First-principles data

Within DFT-PBEsol, a Sb substitutional on vanadium ($\mathrm{Sb_{V}}$) (site 1 of 3) in V$_{5}$S$_{8}$ (C2/m) (1/10 substitution) is found to have an a of 11.19 Å, a unit cell dimension b of 6.535 Å, a c-axis lattice parameter of 7.980 Å, an avg. dopant–NN distance (6 neighbors) of 2.616 Å and a per-atom volume change ΔV/V$_{0}$ of 8.125 %.
A Sb substitutional on Si ($\mathrm{Sb_{Si}}$) (site 5 of 5) in VMo$_{4}$Si$_{10}$ (I4/mmm) (10% Sb-doped) was studied in DFT-r2SCAN, where its a equals 3.229 Å, its c-axis lattice parameter equals 39.91 Å, its avg. dopant–NN distance (10 neighbors) equals 2.836 Å and its per-atom volume change ΔV/V$_{0}$ equals 5.038 %.
A Si substitutional on C ($\mathrm{Si_{C}}$) (site 3 of 3) in Ti$_{4}$Cr$_{2}$C$_{3}$N$_{3}$ (P3m1) (1/12 substitution) was studied in DFT-PBEsol, where its a equals 3.009 Å, its c-axis lattice parameter equals 14.41 Å, its avg. dopant–NN distance (6 neighbors) equals 2.335 Å and its per-atom volume change ΔV/V$_{0}$ equals 1.741 %.
A S substitutional on Se ($\mathrm{S_{Se}}$) (site 2 of 2) in MgGaAlSe$_{2}$Te$_{2}$ (P1) (10% S-doped) was studied in DFT-HSE06, where its a equals 5.967 Å, its unit cell dimension b equals 6.052 Å, its c-axis lattice parameter equals 6.937 Å, its avg. dopant–NN distance (3 neighbors) equals 2.364 Å and its per-atom volume change ΔV/V$_{0}$ equals -0.595 %.
A P substitutional on S ($\mathrm{P_{S}}$) in Ag$_{2}$HgGeS$_{4}$ (I-42m) (1/16 substitution) was studied in DFT-r2SCAN, where its a equals 5.629 Å, its c-axis lattice parameter equals 11.67 Å, its avg. dopant–NN distance (4 neighbors) equals 2.395 Å and its per-atom volume change ΔV/V$_{0}$ equals -0.220 %.
Within DFT-r2SCAN, Be substituting for Zn in spinel ZnGa2O4 (Fd-3m) (1 in 4) is found to have an a of 8.239 Å, an avg. dopant–NN distance (4 neighbors) of 1.781 Å and a per-atom volume change ΔV/V$_{0}$ of -3.183 %.
Experimentally, WGe2 (I4/mmm) has a = 3.32, c = 8.192 Å (MoSi2 type, Ge-rich limit of homogeneity range, quenched from 77 kbar synthesis, X-ray powder diffraction). WGe$_{2}$ (I4/mmm) was studied in DFT-PBEsol, where its a equals 3.304 Å and its c-axis lattice parameter equals 8.199 Å.
Within DFT-r2SCAN, Ca$_{2}$Ni$_{3}$P$_{4}$ (P-4m2) is found to have an a of 3.879 Å and a c-axis lattice parameter of 9.155 Å.
A Ca substitutional on La ($\mathrm{Ca_{La}}$) in LaVO$_{4}$ (P2$_{1}$/c) (1/4 substitution) was studied in DFT-r2SCAN, where its a equals 6.757 Å, its unit cell dimension b equals 7.271 Å, its c-axis lattice parameter equals 8.376 Å, its avg. dopant–NN distance (9 neighbors) equals 2.595 Å and its per-atom volume change ΔV/V$_{0}$ equals -0.907 %.
Within DFT-PBEsol, Ce substituting for La in SrLaIr (P3m1) (1 in 9) is found to have an a of 4.189 Å, a c-axis lattice parameter of 6.761 Å, an avg. dopant–NN distance (3 neighbors) of 2.582 Å and a per-atom volume change ΔV/V$_{0}$ of -0.514 %.
Within DFT-r2SCAN, a P substitutional on S ($\mathrm{P_{S}}$) (5-fold site) in Mn$_{2}$SnS$_{4}$ (Cmmm) (1/16 substitution) is found to have an a of 7.318 Å, a unit cell dimension b of 10.42 Å, a c-axis lattice parameter of 3.664 Å, an avg. dopant–NN distance (5 neighbors) of 2.542 Å and a per-atom volume change ΔV/V$_{0}$ of -0.744 %.
ordered Mg$_{0.5}$Zn$_{0.5}$O (P4/nmm) was studied in DFT-r2SCAN, where its a equals 2.998 Å and its c-axis lattice parameter equals 8.472 Å.